Q: What does mTASK give for InAl3As2Sb2 in R3m (-3% biaxial strain in the (0001) plane)?
A: The computed bandgap energy is 1.67 eV.

Task: estimate the r2SCAN result for LiGaF4 in Cmmm.
Answer: computed bandgap energy 6.49 eV

Task: estimate the CAM-B3LYP result for Cu2HgSiS4 in Pc (+3% shear strain between [001] and [010]).
Answer: computed bandgap energy 4.76 eV

Experiment gives Zn2GeO4 (willemite, R-3) a band gap of 4.6 eV.
Q: What does r2SCAN give for Zn2GeO4 in Cmc2_1?
A: The computed bandgap energy is 2.10 eV.

Task: estimate the HSE06 result for ordered NbAs0.75P0.25 in C2.
Answer: computed bandgap energy 0.00 eV

Task: estimate the r²SCAN+rVV10 result for Mg2AgAu4 in I4/mmm.
Answer: computed bandgap energy 0.00 eV

Q: What does GW (G₀W₀@PBEsol) give for ordered Al0.5In0.5O in I4mm?
A: The computed bandgap energy is 3.66 eV.

Q: What does HISS give for AlP2 in P6/mmm?
A: The computed bandgap energy is 0.00 eV.

Measurements on SnO2 (phase not stated) find a band gap of 3.5 eV (before swift heavy ion irradiation).
Q: What does r²SCAN50 give for SnO2 in C2/m?
A: The computed bandgap energy is 6.53 eV.

Task: estimate the TASK result for Cu2GeO3 in Cc.
Answer: computed bandgap energy 0.60 eV

Task: estimate the LDA result for Li2ScTlS2Se2 in P1.
Answer: computed bandgap energy 1.52 eV

Q: What does SCAN0 give for MgBePb2As4 in I-4?
A: The computed bandgap energy is 0.98 eV.